amorphous InGaZnO_x (In/Ga/Zn molar ratio 2/3/1), O atom (of those within 4 Å) whose 1s level changes most at an O vacancy (charge +2) | HSE06 ΔSCF on r2SCAN geometries (remark: not checked against measurements; a learned potential made the glass; without the cell's charged background, about 0.2 eV higher per unit of positive charge; some sites include a lasting rearrangement of the glass) | average O 1s chemical shift from the mean oxygen binding energy in the defect-free film (36 sites): 0.42 eV | O 1s chemical shift with respect to the average O 1s binding energy in the defect-free film, lowest of 36 sites: -0.73 eV | O 1s BE shift vs. the defect-free film's O mean (highest of 36 sites): 1.40 eV | ΔBE(O 1s) vs. the defect-free film's O mean, avg. of the 8 sites bonded to 2 In + 1 Ga: 0.04 eV | O 1s ⟨ΔEb⟩ over the 5 sites with bonds to 2 In, 1 Ga and 1 Zn (zero at the mean O binding energy of the film without defects): 0.42 eV | ΔBE(O 1s) vs. the defect-free film's O mean, avg. of the 7 sites bonded to 1 In + 2 Ga: 0.73 eV